DFT results

LAK on r2SCAN geometries gives a Zn atom (bonded to 5 O; 2.89 Å from the defect) at interstitial H (charge -1; as H on metal; nearest metals Zn at 1.6 Å, In at 1.9 Å, Zn at 2.9 Å, In at 3.1 Å and Ga at 3.2 Å) in a-InGaZnO<sub>4</sub> model prepared by cooling at 270 K/ps (remark: such values missed their lab check; a learned potential made the glass; usually not the lowest form at this charge) an electric quadrupole interaction constant C_Q(⁶⁷Zn) of 16.5 MHz.